{"compound": "Sc5CuS8", "space_group": "F-43m", "system": "neutral Cu-on-S antisite (next to 1 Cu and 3 Sc), 28-atom cell, from the pure elements", "method": "GGA-PBEsol", "defect formation enthalpy ΔHf [eV]": 4.3}
{"compound": "orthorhombic Pt₂Ca₂Ge", "space_group": "Fdd2", "system": "Va_Pt⁰ defect, 30-atom cell, from the pure elements", "method": "HSE06 hybrid DFT", "remark": "doubtful: it includes the strain energy of another functional's geometry", "defect formation enthalpy ΔHf [eV]": 2.3}
{"compound": "tetragonal Pd₉FeMg₂", "space_group": "P4/mmm", "system": "Mg_Pd⁰ defect (site 3 of 4), 48-atom cell, from the pure elements", "method": "GGA-PBEsol", "defect formation enthalpy ΔHf [eV]": -0.8}
{"compound": "Cd3ZnO4", "space_group": "Cmmm", "system": "neutral Cd vacancy (site 2 of 2), 32-atom cell, from the pure elements", "method": "HSE06 hybrid DFT", "remark": "doubtful: it includes the strain energy of another functional's geometry", "defect formation enthalpy ΔHf [eV]": 5.1}
{"compound": "rhombohedral Cd₅MgTe₆", "space_group": "R3", "system": "Teᵢ⁰ defect, 24-atom cell, from the pure elements", "method": "r2SCAN+D3(BJ)", "defect formation enthalpy ΔHf [eV]": 1.6}
{"compound": "Ti2SiAs3", "space_group": "P-4m2", "system": "neutral As vacancy (8-fold site), 48-atom cell, from the pure elements", "method": "optB88-vdW", "remark": "doubtful: it includes the strain energy of another functional's geometry", "defect formation enthalpy ΔHf [eV]": 0.9}
{"compound": "orthorhombic Sn₇Y₃", "space_group": "Cmmm", "system": "Va_Sn⁰ defect (site 3 of 4), 30-atom cell, Y-rich", "method": "DFT-LDA", "remark": "doubtful: it includes the strain energy of another functional's geometry", "defect formation enthalpy ΔHf [eV]": 0.4}
{"compound": "CaIrO3-type ZnNaF₃", "system": "Zn_Na⁰ defect, 30-atom cell, from the pure elements", "method": "SevenNet-l3i5 (machine-learned potential)", "defect formation enthalpy ΔHf [eV]": 3.2}
{"compound": "rhombohedral Ta₅TiC₃", "space_group": "R3", "system": "Va_Ta⁰ defect (site 2 of 3), 36-atom cell, from the pure elements", "method": "r2SCAN meta-GGA", "defect formation enthalpy ΔHf [eV]": 5.7}
{"compound": "monoclinic Mn₃Co₂O₈", "space_group": "C2/m", "system": "Mn_Co⁰ defect, 26-atom cell, from the pure elements", "method": "GGA-PBEsol", "defect formation enthalpy ΔHf [eV]": -1.6}
{"compound": "monoclinic In₂Pd₇Sr₃", "space_group": "C2/m", "system": "Va_Pd⁰ defect (6-fold site), 36-atom cell, from the pure elements", "method": "MACE-MPA-0 (machine-learned potential)", "defect formation enthalpy ΔHf [eV]": 1.7}
{"compound": "monoclinic SnMnCa₂Se₄", "space_group": "P2/m", "system": "Oᵢ⁰ defect, 32-atom cell, from the pure elements", "method": "r2SCAN+rVV10", "remark": "doubtful: it includes the strain energy of another functional's geometry", "defect formation enthalpy ΔHf [eV]": -1.2}
{"compound": "monoclinic Al₅Ga₃As₇Sb", "space_group": "Cm", "system": "Va_As⁰ defect (site 6 of 7), 32-atom cell, from the pure elements", "method": "PET-OMat-S+D3(BJ) (machine-learned potential)", "defect formation enthalpy ΔHf [eV]": 3.4}
{"compound": "monoclinic Ge₄Bi₃InTe₁₀", "space_group": "Pm", "system": "Va_Ge⁰ defect (site 2 of 4), 36-atom cell, from the pure elements", "method": "r2SCAN meta-GGA", "remark": "doubtful: it includes the strain energy of another functional's geometry", "defect formation enthalpy ΔHf [eV]": 0.7}
{"compound": "Ba2CuWO6", "space_group": "I4/mmm", "system": "neutral O interstitial, 30-atom cell, from the pure elements", "method": "optPBE-vdW", "remark": "doubtful: it includes the strain energy of another functional's geometry", "defect formation enthalpy ΔHf [eV]": 2.0}
{"compound": "orthorhombic YGeBi", "space_group": "Cmcm", "system": "Va_Bi⁰ defect, 30-atom cell, from the pure elements", "method": "PET-OMAD-S (machine-learned potential)", "defect formation enthalpy ΔHf [eV]": -0.2}